r²SCAN predicts that La2W2Si2C [C2/m] has an E_form of -0.50 eV atom⁻¹.
r²SCAN+U gives MgMn4Ta4Nb4O24 [P2] an E_form of -2.85 eV atom⁻¹.
r²SCAN+rVV10 gives Rb3Tb3NpS8 [R-3m] an E_form of -2.10 eV atom⁻¹.
r²SCAN+rVV10 predicts that ordered NaGaTe0.5Se1.5 [C2] has an E_form of -0.92 eV atom⁻¹.
When TaBr5 (phase not stated) is measured, the formation enthalpy is -606 kJ/mol. r²SCAN+rVV10 gives tantalum pentabromide [C2/m] an E_form of -1.05 eV atom⁻¹.
r²SCAN gives Sr2RhSn2 [C2/m] an E_form of -0.70 eV atom⁻¹.
r²SCAN predicts that Nb3MoMn8 [P1] has an E_form of 0.00 eV atom⁻¹.
r²SCAN predicts that Au5Sb [P-62m] has an E_form of 0.07 eV atom⁻¹.
r²SCAN predicts that Sc2ZnGa3 [P3m1] has an E_form of -0.62 eV atom⁻¹.
r²SCAN predicts that YAuSnS3 [Pnma] has an E_form of -1.18 eV atom⁻¹.
r²SCAN+rVV10 predicts that RbAcTiS4 [P21/m] has an E_form of -1.94 eV atom⁻¹.
r²SCAN+U predicts that Pb2V3O9 [P1] has an E_form of -2.18 eV atom⁻¹.
r²SCAN gives CaPd2CuAs [P4/nmm] an E_form of -0.67 eV atom⁻¹.
r²SCAN predicts that CaBe2Ge2-type HoIr2Si2 has an E_form of -1.15 eV atom⁻¹.
r²SCAN+rVV10 gives Cs2Au2ZrTe4 [C222] an E_form of -0.90 eV atom⁻¹.
r²SCAN gives Ca3Ir2Zn3 [Pnma] an E_form of -0.44 eV atom⁻¹.
r²SCAN predicts that Ti4Ta2Al3N3 [C2/c] has an E_form of -1.13 eV atom⁻¹.
r²SCAN predicts that YZr2Ga [Cmcm] has an E_form of -0.36 eV atom⁻¹.
r²SCAN+U predicts that Mg5VO6 [C2/m] has an E_form of -2.88 eV atom⁻¹.
r²SCAN+rVV10 predicts that RbTaOBr2Cl2 [C2] has an E_form of -1.97 eV atom⁻¹.
r²SCAN predicts that Ti5GaAl2 [I4/mmm] has an E_form of -0.39 eV atom⁻¹.
r²SCAN gives Na3SmDy2S6 [C2/m] an E_form of -2.13 eV atom⁻¹.
r²SCAN gives ScTiAs [I4/mmm] an E_form of -1.11 eV atom⁻¹.
r²SCAN+rVV10 predicts that C12H11ClN4O [P-1] has an E_form of -0.13 eV atom⁻¹.
r²SCAN predicts that Y8C3NS4 [R-3m] has an E_form of -1.71 eV atom⁻¹.
r²SCAN gives Mg2Pt8As [P4/mmm] an E_form of -0.56 eV atom⁻¹.
r²SCAN+rVV10 predicts that Cu2MnTe3 [P21/m] has an E_form of -0.23 eV atom⁻¹.
r²SCAN gives Sc3Co2Si4 [C2/m] an E_form of -0.76 eV atom⁻¹.
r²SCAN+rVV10 predicts that C22H28N2NiO10 [P-1] has an E_form of -0.43 eV atom⁻¹.
r²SCAN+U gives Li2InVF6 [P1] an E_form of -2.88 eV atom⁻¹.
r²SCAN+rVV10 gives RaEuAgS3 [C2/m] an E_form of -1.67 eV atom⁻¹.
r²SCAN predicts that CaY3Pd4 [P4/mmm] has an E_form of -0.84 eV atom⁻¹.